First-principles data

With HSE06, we obtain for Li2NiBr5 in Cm (+0.8% biaxial strain in the (010) plane) a net magnetic moment of 0.00 μB per atom.